Calculations on BaIn₂Se₂ in R3̄m (carriers: both) with hybrid DFT (HSE06) yield a min[E_CB2(k) − E_CB1(k)] for k near the CBM (HSE06, up to 5 eV) of 0.66 eV, a HSE06 hole effective mass along the lightest direction of 0.27 m0, a HSE06 hole effective mass along the heaviest direction of 0.44 m0, an assured hole density-of-states effective mass (HSE06) of 0.34 m0, a hole Fermi surface complexity factor (HSE06) of 0.9 and an assured hole Fermi surface complexity factor (HSE06) of 0.9.
With hybrid DFT (HSE06), we obtain for BeGeAs₂ in I4̄2d a min[E_CB2(k) − E_CB1(k)] for k near the CBM (HSE06, up to 5 eV) of 0.00 eV.
With hybrid DFT (HSE06), we obtain for ZnAlAsSe in R3m a min[E_CB2(k) − E_CB1(k)] for k near the CBM (HSE06, up to 5 eV) of 0.81 eV.
Calculations on Ga₉As₈N in P1 with hybrid DFT (HSE06) yield a min[E_CB2(k) − E_CB1(k)] for k near the CBM (HSE06, up to 5 eV) of 1.10 eV and a limited density-of-states mass md for electrons with the HSE06 hybrid functional of 0.07 m0.
Calculations on CuGaSi₂As₄ in I4̄ with hybrid DFT (HSE06) yield a min[E_CB2(k) − E_CB1(k)] for k near the CBM (HSE06, up to 5 eV) of 0.80 eV and a limited density-of-states mass md for electrons with the HSE06 hybrid functional of 0.28 m0.
Calculations on Bi₂TiO₅ in Pnma (carriers: electrons) with hybrid DFT (HSE06) yield a min[E_CB2(k) − E_CB1(k)] for k near the CBM (HSE06, up to 5 eV) of 0.00 eV.
Calculations on CuAu-ordered GaAlAs2 in P-4m2 with hybrid DFT (HSE06) yield a min[E_CB2(k) − E_CB1(k)] for k near the CBM (HSE06, up to 5 eV) of 0.10 eV.
Calculations on ZnSnO₂ in Pnnm (carriers: electrons) with hybrid DFT (HSE06) yield a min[E_CB2(k) − E_CB1(k)] for k near the CBM (HSE06, up to 5 eV) of 0.04 eV and a limited density-of-states mass md for electrons with the HSE06 hybrid functional of 0.59 m0.